monoclinic ordered InP₀.₅As₀.₅ [Cm] by HSE06@PBE -> theoretical band gap 0.76 eV